DFT results

With WC, we obtain for Co5Cu [P-3m1, #164] a calculated band-gap energy of 0.00 eV.
With GGA-PBE, we obtain for PbS [Fm-3m, #225] (in the PbSe lattice) a calculated band-gap energy of 0.76 eV. When unstrained PbS (NaCl type, Fm-3m) is measured, the band gap is 0.42 eV.